* Ti$_2$SrBaO$_6$ [P4mm], -1% (110) biaxial strain: PET-OMAD-S (machine-learned potential) cell volume per atom 12.1 A^3/atom
* NbKS$_3$ [R3m]: r²SCAN cell volume per atom 23.9 A^3/atom
* MoCrN$_2$ [R$\bar{3}$m]: GGA-PBEsol (remark: not the ground state) mass density 7.902 g/cc, mean nearest-neighbour distance 2.070 Å, unit cell dimension a 2.926 Å, lattice parameter c 14.96 Å, Mo-site bond length averaged over the 6 nearest neighbours 2.164 Å
* PtSe$_2$, isolated sheet: PET-OMat-S (machine-learned potential) frequency of the lowest Γ-point optical mode (negative values denote imaginary frequencies) 168.8 cm⁻¹
* TiNbI8 [C2]: PBE+D3(BJ) net magnetization 0.10 μ_B/atom
* MoNb$_2$N$_3$ [P$\bar{6}$m2], uniaxial strain ∥ [1$\bar{1}$00]: +1.5%: GGA-PBEsol cell volume per atom 10.3 A^3/atom
* MnAs [Fm$\bar{3}$m]: GGA-PBE net magnetization 1.76 μ_B/atom; vs lab value: MnAs (NiAs type, P63/mmc): saturation moment per atom 1.7 μB (extrapolated to 0 K, magnetization)
* SnTaTe$_4$, isolated sheet, biaxial in-plane strain ε = +3%: GGA-PBEsol (remark: without LO-TO splitting) ω$_{max}$(Γ) 169 cm⁻¹
* Sn$_3$N$_4$ [I$\bar{4}$3d]: rVV10 (remark: doubtful: the gap is so narrow that the bands may be inverted) effective mass of electrons 0.09 m₀
* ZrAg$_2$BaTe$_4$ [Cmm2], uniaxial strain ∥ [100]: +3%: r²SCAN frequency of the lowest Γ-point optical mode (negative values denote imaginary frequencies) 30.81 cm⁻¹
* Sc$_4$YN$_5$ [R$\bar{3}$m]: GGA-PBE (remark: without LO-TO splitting) ω$_{max}$(Γ) 611 cm⁻¹
* Al$_3$SbAs$_2$ [P3m1], -4.5% (0001) biaxial strain: PBEsol+D3 computed band-gap energy 0.00 eV
* LaGeSi [I$\bar{4}$m2]: DFT-LDA E$_{form}$ -0.72 eV atom⁻¹
* Ga2In3P3As2 [Imm2]: GGA-PBE mass density 4.779 g/cc, mean nearest-neighbour distance 2.484 Å, unit cell dimension a 4.136 Å, lattice parameter b 20.86 Å, lattice parameter c 5.854 Å, In-site bond length averaged over the 4 nearest neighbours 2.605 Å
* SnSi$_5$C$_6$ [Cm], -3.6% biaxial strain in (001), no Poisson relaxation: HSE computed band-gap energy 2.68 eV
* In2GaAlS6 [Cm]: DFT-LDA cell volume per atom 20.2 A^3/atom
* Zr$_2$PbCaO$_6$ [Pmm2]: SevenNet-0 (machine-learned potential) cell volume per atom 14.9 A^3/atom
* ZnNiLa$_2$S$_6$ [R$\bar{3}$], at 1 gigapascals: BLYP electronic DOS g(E$_F$) 0.376 states/eV per atom
* Ge$_2$STe [P4/mmm]: mBJ computed band-gap energy 0.00 eV
* HgWRb$_2$F$_6$ [Fm$\bar{3}$m]: GGA-PBEsol mass density 4.969 g/cc, mean nearest-neighbour distance 2.350 Å, unit cell dimension a 9.636 Å, W-site bond length averaged over the 6 nearest neighbours 1.969 Å
* Ni [Im-3m]: DFT-LDA mass density 9.694 g/cc, mean nearest-neighbour distance 2.355 Å, unit cell dimension a 2.719 Å, Ni-site bond length averaged over the 8 nearest neighbours 2.355 Å; vs lab value: Ni (bcc, Im-3m): a = 2.82 Å (film, for GaAs(001), epitaxial on GaAs(001), grown at 170 K); Ni (α): density 8.9 g/cm³ (293 K)
* brookite TiO2 [Pbca], +0.8% biaxial strain in the (010) plane: MACE-MPA-0+D3(BJ) (machine-learned potential) E$_{strain}$ 1.114 meV atom⁻¹, average of the two in-plane principal stresses (tension taken as positive) 2.033 GPa
* Cd$_2$AsCl [P3m1]: PBEsol0 computed min. direct gap 0.680 eV
* SbTaCl$_8$ [P2/m]: PBE+D3(BJ) E$_{form}$ -1.16 eV atom⁻¹